When CdIn$_4$As$_4$S (space group R3m, rhombohedral) is calculated with r²SCAN + spin-orbit coupling (remark: The undoped crystal's own electrons and holes change the coefficient by 10 μV/K or more up to 10¹⁸ per cm³ at 300 K, up to 10¹⁹ at 600 K and up to 10²⁰ at 900 K, and the second set's often at heavier doping and lower temperature too. Those values, of which some even have their sign reversed, hang on the gap, and on giving electrons and holes the same relaxation time. r2SCAN usually makes a gap too narrow. HSE06 gives these bands a gap of 0.39 eV), the intrinsic electron or hole concentration at 300 K is 1.3e+17 cm^-3, the intrinsic electron or hole concentration at 600 K is 1.1e+18 cm^-3 and the intrinsic electron or hole concentration at 900 K is 3.3e+18 cm^-3.

When Ba2Ca2BiSbS (space group I4mm) is calculated with HSE06 + spin-orbit coupling, the intrinsic electron or hole concentration at 300 K is 1.3e+14 cm^-3, the intrinsic electron or hole concentration at 600 K is 9.2e+16 cm^-3 and the intrinsic electron or hole concentration at 900 K is 1.2e+18 cm^-3.

When the molybdenum chromium silicide MoCr$_2$Si$_6$ (space group C222, orthorhombic) is calculated with HSE06 + spin-orbit coupling, the intrinsic electron or hole concentration at 600 K is 3.7e+15 cm^-3 and the intrinsic electron or hole concentration at 900 K is 3.3e+17 cm^-3.

When the strontium arsenide SrAs (space group P$\bar{6}$2m, hexagonal) is calculated with r²SCAN + spin-orbit coupling (remark: The undoped crystal's own electrons and holes change the coefficient by 10 μV/K or more up to 10¹⁸ per cm³ at 300 K, up to 10¹⁹ at 600 K and up to 10²⁰ at 900 K, and the second set's often at heavier doping and lower temperature too. Those values, of which some even have their sign reversed, hang on the gap, and on giving electrons and holes the same relaxation time. r2SCAN usually makes a gap too narrow. HSE06 gives these bands a gap of 0.55 eV), the intrinsic electron or hole concentration at 300 K is 6.7e+16 cm^-3, the intrinsic electron or hole concentration at 600 K is 2.6e+18 cm^-3 and the intrinsic electron or hole concentration at 900 K is 1.3e+19 cm^-3.

We ran HSE06 + spin-orbit coupling on the indium tin sulfide In$_2$SnS (space group I$\bar{4}$2d, tetragonal) and found that its intrinsic electron or hole concentration at 300 K is 2.8e+16 cm^-3, its intrinsic electron or hole concentration at 600 K is 9.2e+17 cm^-3 and its intrinsic electron or hole concentration at 900 K is 4e+18 cm^-3.

When the Li-Sm-Bi compound Li$_3$SmBi$_2$ (space group P$\bar{3}$m1, trigonal) is calculated with HSE06, the intrinsic electron or hole concentration at 300 K is 1e+19 cm^-3, the intrinsic electron or hole concentration at 600 K is 2.6e+19 cm^-3 and the intrinsic electron or hole concentration at 900 K is 5e+19 cm^-3.

When the indium gallium phosphide In$_7$GaP$_8$ (space group F$\bar{4}$3m, cubic) is calculated with HSE06 + spin-orbit coupling, the intrinsic electron or hole concentration at 900 K is 3.2e+15 cm^-3.

We ran r²SCAN + spin-orbit coupling on Ag2GaAlSe4 (space group I-4) and found that its intrinsic electron or hole concentration at 900 K is 1.2e+16 cm^-3.

We ran r²SCAN + spin-orbit coupling on AuOF (space group R-3) (remark: The holes are so heavy that they may hop rather than move in bands, which the calculation assumes) and found that its intrinsic electron or hole concentration at 900 K is 1e+16 cm^-3.

When hexagonal HoH$_3$ is calculated with r²SCAN + spin-orbit coupling (remark: The undoped crystal's own electrons and holes change the coefficient by 10 μV/K or more up to 10¹⁹ per cm³ at 300 K, up to 10¹⁹ at 600 K and up to 10²⁰ at 900 K, and the second set's often at heavier doping and lower temperature too. Those values hang on the gap, and on giving electrons and holes the same relaxation time. r2SCAN usually makes a gap too narrow. In the DFT code and without spin-orbit coupling, HSE06 gives these bands a gap of 0.18 eV), the intrinsic electron or hole concentration at 300 K is 1.1e+19 cm^-3, the intrinsic electron or hole concentration at 600 K is 2.3e+19 cm^-3 and the intrinsic electron or hole concentration at 900 K is 3.7e+19 cm^-3.

We ran r²SCAN + spin-orbit coupling on beta-As$_2$Te$_3$ (remark: The undoped crystal's own electrons and holes change the coefficient by 10 μV/K or more up to 10¹⁸ per cm³ at 300 K, up to 10¹⁹ at 600 K and up to 10²⁰ at 900 K, and the second set's often at heavier doping and lower temperature too. Those values, of which some even have their sign reversed, hang on the gap, and on giving electrons and holes the same relaxation time. r2SCAN usually makes a gap too narrow. HSE06 gives these bands a gap of 0.38 eV) and found that its intrinsic electron or hole concentration at 300 K is 1.3e+17 cm^-3, its intrinsic electron or hole concentration at 600 K is 5e+18 cm^-3 and its intrinsic electron or hole concentration at 900 K is 2.6e+19 cm^-3.

When BaScSe$_2$F (space group P4/mmm, tetragonal) is calculated with HSE06 + spin-orbit coupling, the intrinsic electron or hole concentration at 900 K is 5.4e+14 cm^-3.

When the hafnium zirconium palladium antimonide HfZr$_2$Pd$_4$Sb$_4$ (space group I$\bar{4}$2m, tetragonal) is calculated with HSE06 + spin-orbit coupling, the intrinsic electron or hole concentration at 600 K is 2.5e+16 cm^-3 and the intrinsic electron or hole concentration at 900 K is 8.4e+17 cm^-3.

When cuprite-type Ag$_2$O is calculated with HSE06 + spin-orbit coupling, the intrinsic electron or hole concentration at 600 K is 2.7e+15 cm^-3 and the intrinsic electron or hole concentration at 900 K is 1.4e+17 cm^-3.

We ran HSE06 + spin-orbit coupling on Cu$_3$PSe$_2$S$_2$ (space group Pmn2$_1$, orthorhombic) and found that its intrinsic electron or hole concentration at 900 K is 1.1e+16 cm^-3.

We ran r²SCAN + spin-orbit coupling on the hafnium titanium sulfide HfTiS$_4$ (space group P2/m, monoclinic) (remark: The undoped crystal's own electrons and holes change the coefficient by 10 μV/K or more up to 10¹⁹ per cm³ at 600 K and up to 10¹⁹ at 900 K, and the second set's often at heavier doping and lower temperature too. Those values hang on the gap, and on giving electrons and holes the same relaxation time. r2SCAN usually makes a gap too narrow. HSE06 gives these bands a gap of 1.08 eV) and found that its intrinsic electron or hole concentration at 300 K is 1.6e+15 cm^-3, its intrinsic electron or hole concentration at 600 K is 1e+18 cm^-3 and its intrinsic electron or hole concentration at 900 K is 1.2e+19 cm^-3.

We ran r²SCAN + spin-orbit coupling on W3MoTe6Se2 (space group P3m1) (remark: The undoped crystal's own electrons and holes change the coefficient by 10 μV/K or more up to 10¹⁹ per cm³ at 300 K, up to 10¹⁹ at 600 K and up to 10²⁰ at 900 K, and the second set's often at heavier doping and lower temperature too. Those values, of which some even have their sign reversed, hang on the gap, and on giving electrons and holes the same relaxation time. r2SCAN usually makes a gap too narrow. HSE06 gives these bands a gap of 0.30 eV) and found that its intrinsic electron or hole concentration at 300 K is 1.1e+18 cm^-3, its intrinsic electron or hole concentration at 600 K is 1.1e+19 cm^-3 and its intrinsic electron or hole concentration at 900 K is 3e+19 cm^-3.

We ran HSE06 + spin-orbit coupling on the calcium magnesium indium sulfide CaMgIn$_4$S$_8$ (space group R3m, rhombohedral) and found that its intrinsic electron or hole concentration at 900 K is 5.1e+15 cm^-3.

When the silver magnesium indium selenide AgMgInSe$_3$ (space group Cm, monoclinic) is calculated with HSE06 + spin-orbit coupling, the intrinsic electron or hole concentration at 900 K is 2.3e+16 cm^-3.

We ran HSE06 + spin-orbit coupling on the iron aluminum silicide Fe$_3$Al$_2$Si$_3$ (space group P$\bar{1}$, triclinic) and found that its intrinsic electron or hole concentration at 600 K is 2.6e+16 cm^-3 and its intrinsic electron or hole concentration at 900 K is 1.2e+18 cm^-3.

We ran HSE06 + spin-orbit coupling on the magnesium platinum gold oxide MgPtAu$_2$O$_4$ (space group P2/m, monoclinic) and found that its intrinsic electron or hole concentration at 600 K is 4e+16 cm^-3 and its intrinsic electron or hole concentration at 900 K is 9.5e+17 cm^-3.

We ran r²SCAN + spin-orbit coupling on the platinum aluminum tantalum oxide PtAlTaO$_6$ (space group P4$_2$nm, tetragonal) and found that its intrinsic electron or hole concentration at 900 K is 2.7e+16 cm^-3.

We ran r²SCAN + spin-orbit coupling on the Ba-Pt compound BaPt (space group P6$_3$/mmc, hexagonal) (remark: The undoped crystal's own electrons and holes change the coefficient by 10 μV/K or more up to 10²¹ per cm³ at 300 K, up to 10²¹ at 600 K and up to 10²¹ at 900 K, and the second set's often at heavier doping and lower temperature too. Those values, of which some even have their sign reversed, hang on the overlap, and on giving electrons and holes the same relaxation time. HSE06 gives these bands no gap) and found that its intrinsic electron or hole concentration at 300 K is 5.4e+20 cm^-3, its intrinsic electron or hole concentration at 600 K is 6.1e+20 cm^-3 and its intrinsic electron or hole concentration at 900 K is 7.4e+20 cm^-3.

When trigonal Li₃PrSb₂ (space group P3̄m1) is calculated with r²SCAN + spin-orbit coupling (remark: The undoped crystal's own electrons and holes change the coefficient by 10 μV/K or more up to 10¹⁹ per cm³ at 300 K, up to 10²⁰ at 600 K and up to 10²⁰ at 900 K, and the second set's often at heavier doping and lower temperature too. Those values, of which some even have their sign reversed, hang on the overlap, and on giving electrons and holes the same relaxation time. r2SCAN can close a real gap. In the DFT code and without spin-orbit coupling, HSE06 gives these bands a gap of 0.07 eV), the intrinsic electron or hole concentration at 300 K is 3.2e+19 cm^-3, the intrinsic electron or hole concentration at 600 K is 5.3e+19 cm^-3 and the intrinsic electron or hole concentration at 900 K is 8.5e+19 cm^-3.